DFT (PBEsol) predicts that AlGa2PSb2 [I-4m2] has a hole effective mass (harmonic mean over directions) of 0.111 m0, a G_Hill of 34.23 GPa, a VRH-averaged elastic modulus E of 86.29 GPa, an elastic stiffness coefficient c11 of 112.0 GPa and an elastic stiffness coefficient c12 of 22.86 GPa.